Calculated properties

| compound | symmetry | case | method | remark | result |
|---|---|---|---|---|---|
| ZrSiO4 (zirconium silicate) | #141 | silicon vacancy, 0 charge state, S = 1, near-C1 symmetry | DD-PBE0 on HSE06 geometries | a lower, rearranged state exists; the state is in doubt | total spin population on the O atoms 1.99 electrons; total spin population on the Si atoms 0.00 electrons; total spin population on the Zr atoms 0.01 electrons |
| Si (silicon) | - | oxygen at an interstitial site complexed with a substitutional selenium atom, charge state +1, total spin 1/2, point group approx. Cs | PBEsol on HSE06 geometries | probably depends on the cell's size | total spin population on the O atoms 0.01 electrons; total spin population on the Se atoms 0.04 electrons; total spin population on the Si atoms 0.96 electrons |
| monoclinic zirconia | - | palladium atom occupying a zirconium lattice site, +1 charge state, S = 1/2, symmetry close to C1 | DD-PBE0 on HSE06 geometries | a lower, rearranged state exists | total spin population on the O atoms 0.96 electrons; total spin population on the Pd atoms 0.06 electrons; total spin population on the Zr atoms -0.02 electrons |